crystal & space group & functional & result \\
\hline
CuTa2O6 & P21/c & r2SCAN+U & lowest optical phonon frequency at Γ 40 1/cm \\
MgIn3AsSe4 & R3m & r2SCAN+rVV10 & lowest optical phonon frequency at Γ 37 1/cm; maximum zone-center phonon frequency with LO-TO splitting 310 1/cm; maximum principal static relative permittivity 9.0 \\
Sc7O2N5 & Immm & r²SCAN & lowest optical phonon frequency at Γ 141 1/cm; maximum zone-center phonon frequency without the nonanalytic correction 573 1/cm \\
FeVO4 & C2/m & r2SCAN+U & lowest optical phonon frequency at Γ -31 1/cm \\
Cu2ZnTi2Ta2O12 & Pnnn & r2SCAN+U & lowest optical phonon frequency at Γ -38 1/cm \\
Pb7Sb2F20 & C2/m & r2SCAN+rVV10 & lowest optical phonon frequency at Γ 16 1/cm; maximum zone-center phonon frequency with LO-TO splitting 556 1/cm; total (electronic + ionic) dielectric constant normal to the layers 34.58 \\
Cr2Ti3GeO11 & P-1 & r2SCAN+U & lowest optical phonon frequency at Γ 129 1/cm \\
Na6Cu3Ti2GeO12 & C2/m & r2SCAN+U & lowest optical phonon frequency at Γ 129 1/cm \\
NaGdTi2O6 & Cmc21 & r²SCAN & lowest optical phonon frequency at Γ 68 1/cm \\
Na2CuTiO4 & C2/m & r2SCAN+U & lowest optical phonon frequency at Γ 22 1/cm \\
YTiRuO6 & Pna21 & r²SCAN & lowest optical phonon frequency at Γ 88 1/cm \\
TiTa4Fe6Sb5 & I-4 & r²SCAN & lowest optical phonon frequency at Γ 97 1/cm; maximum zone-center phonon frequency without the nonanalytic correction 305 1/cm \\